First-principles data

Calculations on RuPdGaAl (Pmmm) with DFT-r2SCAN yield a hyperbolic spectral bandwidth Δ(ħω) of 0.00 eV and an average interband dielectric loss factor ε″ over the 800–2500 nm band of 16.
With DFT-r2SCAN, we obtain for ZrAg4 (I4/m) a hyperbolic spectral bandwidth Δ(ħω) of 0.00 eV and an average interband dielectric loss factor ε″ over the 800–2500 nm band of 32.